Simulation summary

Q: What does PBE0 give for Al2AsP (P-4m2) (remark: doubtful: it includes the strain energy of another functional's geometry)?
A: The alloy formation enthalpy from the F-43m parent compounds AlAs and AlP is 8.522 meV/atom.

Q: What does PBE0 give for Al4AsP3 (No. 215) (remark: doubtful: it includes the strain energy of another functional's geometry)?
A: The alloy formation enthalpy from the F-43m parent compounds AlAs and AlP is 6.619 meV/atom.